First-principles data

Within r²SCAN on r²SCAN+rVV10 geometries, a surface O atom (bonded to Hf, and to Zr of the adsorbate; level with the adsorbate-free surface's top heavy atom) beside the adsorbed product of the step O-H* + ZrCl4 → O-ZrCl3* + HCl on HfO2 (amorphous, 6.7 surface OH per nm²) (adsorbed at an areal density of 0.84/nm²) (remark: one small patch, and a learned potential made the glass; the product may have lower forms) is found to have an O Bader charge (ground state) of -1.19 e and a Bader charge on core-ionised O, counting the hole's positive charge of -0.73 e. An O atom (in C5H10O2; bonded to H and C; donating an H bond to O) of reacted tBuCOOH (turned into C6H13O2 (with CH3 from the slab, on Si)) on a-SiO2 terminated by OSi(CH3)3 (2.1 nm⁻²) and OH (2.1 nm⁻²) (adsorbed at an areal density of 0.69/nm²) was studied in r²SCAN on r²SCAN+rVV10 geometries (remark: one small patch, and a learned potential made the glass; the surface is metastable, as it has a lower form; other products may be lower), where its O Bader charge (ground state) equals -1.23 e, its Bader charge on core-ionised O, counting the hole's positive charge equals -0.76 e and its core-hole-induced increase in the adsorbate's Bader electron count (overestimates CT) equals 0.26.